First-principles data

formula & system & functional & remark & result \\
\hline
amorphous phase of As2Se3 & reaction Se-Se + HCl → Se-Cl + H-Se of one molecule with one Se-Se bond, at one 2.36 Å bond picked for a low transition state, with the attacked Se bonded to 1 Se and 1 As, and the leaving Se to 1 Se and 1 As at an angle of 99° to the bond & transition-state theory on r²SCAN+rVV10 & not checked against measurements; a learned potential made the glass; other bonds change too; the highest of 2 saddles; rough, as the saddle's unstable mode wasn't resolved; a higher saddle may lie on the way; no tunnelling or back reaction & log₁₀(k0/s⁻¹) at 900 °C, with the zero-point term absorbed into the prefactor k0 12.9 \\
amorphous phase of MgSiO3 & reaction Si-O + H2 → Si-H + H-O of one molecule with one Si-O bond, at one 1.65 Å bond picked for a low transition state, with the attacked Si bonded to 4 O, and the leaving O to 1 Si and 2 Mg at angles of 93° and 113° to the bond & transition-state theory on r²SCAN+rVV10 & not checked against measurements; a learned potential made the glass; other bonds change too; the highest of 2 saddles; rough, as the saddle's unstable mode wasn't resolved; no tunnelling or back reaction & log₁₀(k0/s⁻¹) at 25 °C, with the zero-point term absorbed into the prefactor k0 10.9; log₁₀(k0/s⁻¹) at 400 °C, with the zero-point term absorbed into the prefactor k0 11.6; log₁₀(k0/s⁻¹) at 900 °C, with the zero-point term absorbed into the prefactor k0 11.7 \\